| crystal | space group | method | lowest zone-center optical phonon frequency (negative if imaginary) [1/cm] |
|---|---|---|---|
| KNa$_2$Au$_3$SbAs | R3m | DFT (PBEsol) | 41.34 |